Computed values

r2SCAN+rVV10 gives the Ni (001)–Nb2O5 (110) interface an interlayer distance at the interface of 1.53 Å.
r2SCAN+rVV10 predicts that the Pt (001)–Y2SiO5 (001) interface has an interlayer distance at the interface of 2.11 Å.
r2SCAN+rVV10 gives Re(0001) on Sc2Si2O7(111) (thortveitite structure) an interlayer distance at the interface of 1.91 Å.
r2SCAN+rVV10 gives the Au (001)–rutile-type TiO2 (110) interface an interlayer distance at the interface of 1.93 Å.
r2SCAN+rVV10 gives the Hf (0001)–YF3 (001) interface an interlayer distance at the interface of 1.80 Å.
r2SCAN+rVV10 predicts that the Ta (110)–Ta2O5 (110) interface has an interlayer distance at the interface of 1.23 Å.
r2SCAN+rVV10 predicts that the Pt (001)–rutile-type GeO2 (110) interface has an interlayer distance at the interface of 1.72 Å.
r2SCAN+rVV10 gives Cr(110) on HfO2(101) (tetragonal zirconia structure) an interlayer distance at the interface of 1.20 Å.
r2SCAN+rVV10 predicts that the Ag (111)–Sr-terminated SrHfO3 (101) interface has an interlayer distance at the interface of 2.61 Å.
r2SCAN+rVV10 gives the Re (0001)–TiO2-terminated BaTiO3 (001) interface an interlayer distance at the interface of 1.88 Å.
r2SCAN+rVV10 predicts that the CuAu (101)–TeO2 (101) interface has an interlayer distance at the interface of 2.14 Å.
r2SCAN+rVV10 gives the Mo (110)–Al-terminated LiAlO2 (101) interface an interlayer distance at the interface of 1.87 Å.
r2SCAN+rVV10 predicts that the Rh (111)–ZnO (11−20) interface has an interlayer distance at the interface of 2.08 Å.
r2SCAN+rVV10 predicts that the La (001)–YF3 (001) interface has an interlayer distance at the interface of 1.99 Å.
r2SCAN+rVV10 predicts that the W (110)–rock salt-type TaN (110) interface has an interlayer distance at the interface of 2.02 Å.
r2SCAN+rVV10 gives the Ni (001)–La2O3 (0001) interface an interlayer distance at the interface of 1.70 Å.